First-principles data

zincblende AlAs, B interstitial (B_i), charge state +1 | DFT (PBEsol) (remark: from a small supercell, whose images affect the defect strongly; rough, as a distortion around the defect is nearly unstable; rough, as it relaxed to another structure than r2SCAN's; that move may be an artifact of one k-point) | bond-stretching force constant k between B and its nearest As neighbor: 17.4 eV/Å² | bond-stretching force constant k between B and its nearest Al neighbor: 6.9 eV/Å² | k_stretch(B–Al) for the 2nd–4th closest Al atoms to B: 0.4 eV/Å²